Computed values

* Ga₃Al₂N₄Sb in No. 8: r²SCAN mean N-site bond distance (CN = 4) 1.982 Å